Computed values

PbSe2Sn (R-3m, rhombohedral), (11-20)-oriented surface, 10.6 Å film | mBEEF (remark: doubtful: it includes the strain energy of another functional's geometry) | surface energy per unit area 0.36 J m⁻²
Pt16Sn15Zr (P-6m2, hexagonal) | r2SCAN+SOC | electronic DOS in a window of about ±0.4 eV centered on the Fermi energy 0.350 states/eV per atom